First-principles data

With WC, we obtain for Au2MoMg (P4/mmm) (with the lattice vectors of MgMoIr2) a calculated band-gap energy of 0.00 eV. With LDA, we obtain for Mg2Pt6B (Fm-3m) a calculated band-gap energy of 0.00 eV. Calculations on Co2Al3 (I4/mmm) with HSE06 yield a calculated band-gap energy of 0.00 eV. Calculations on wurtzite BeSe with HSE06 yield a calculated band-gap energy of 4.16 eV. In the lab, BeSe (adamantine, F-43m) shows a band gap of 4.3 eV (300 K). Calculations on Ga4Al4TeSe7 (P3m1) (-1% uniaxial strain along [11-20]) with DD-RSH-CAM+SOC yield a calculated band-gap energy of 1.21 eV. With DD-RSH-CAM, we obtain for LT-Mo2ZrO8 ([001] axis strained uniaxially by +2%) a calculated band-gap energy of 6.47 eV. With LDA, we obtain for AlCa3O (Pm-3m) a calculated band-gap energy of 0.00 eV. Calculations on AlGa2BSb4 (P3m1) (-2% biaxial strain parallel to (0001)) with HSE06 yield a calculated band-gap energy of 0.00 eV.